Simulation summary

monoclinic zirconium oxide (P2_1/c), C incorporated on the O sublattice complexed with C incorporated on the O sublattice, charge -1, spin 1/2, on the O site with 4 Zr at a mean 2.21 Å and the O site with 3 Zr at a mean 2.09 Å, about C1 symmetry, nucleus: Zr with 6 O at 2.03 to 2.51 Å and 1 C at 2.26 Å, 2.26 Å from the atom with the most spin by DFT-HSE06 (remark: not checked against measurements; this charge is never the stable one) → quadrupole coupling eQVzz/h of ⁹¹Zr 38.5 MHz, field-gradient asymmetry η 0.42